DFT results

scalar-relativistic CCSD(T) gives an isolated system of one neutral manganese atom and one neutral xenon atom (pair energy minus the sum of the isolated-atom energies, lowest state found) (remark: not checked against measurements) an interatomic potential energy U(r) at r = 2.8 Å of 0.664 eV, an interatomic potential energy U(r) at r = 3 Å of 0.415 eV, an interatomic potential energy U(r) at r = 3.25 Å of 0.221 eV, an interatomic potential energy U(r) at r = 3.5 Å of 0.108 eV and an interatomic potential energy U(r) at r = 3.75 Å of 0.045 eV.
scalar-relativistic r2SCAN predicts that an isolated pair of neutral Br and Pb atoms (lowest electronic state found, relative to the separate atoms) (remark: not checked against measurements; lacks spin-orbit coupling, which matters here) has an interatomic potential energy U(r) at r = 1.8 Å of 6.712 eV, an interatomic potential energy U(r) at r = 2 Å of 0.606 eV, an interatomic potential energy U(r) at r = 2.2 Å of -2.158 eV and an interatomic potential energy U(r) at r = 2.4 Å of -3.253 eV.
scalar-relativistic Hartree-Fock predicts that an isolated system of one neutral oxygen atom and one neutral ruthenium atom (pair energy minus the sum of the isolated-atom energies, lowest state found) (remark: not checked against measurements) has an interatomic potential energy U(r) at r = 0.15 Å of 11505.3 eV, an interatomic potential energy U(r) at r = 0.2 Å of 6740.7 eV, an interatomic potential energy U(r) at r = 0.25 Å of 4211.7 eV, an interatomic potential energy U(r) at r = 0.3 Å of 2744.1 eV, an interatomic potential energy U(r) at r = 0.35 Å of 1864.1 eV and an interatomic potential energy U(r) at r = 0.4 Å of 1316.8 eV.
scalar-relativistic ωB97M-V predicts that an isolated system of one neutral silicon atom and one neutral iridium atom (pair energy minus the sum of the isolated-atom energies, lowest state found) (remark: not checked against measurements; lacks spin-orbit coupling, which matters here) has an interatomic potential energy U(r) at r = 1.5 Å of 6.367 eV, an interatomic potential energy U(r) at r = 1.6 Å of 1.641 eV, an interatomic potential energy U(r) at r = 1.8 Å of -3.182 eV and an interatomic potential energy U(r) at r = 2 Å of -4.685 eV.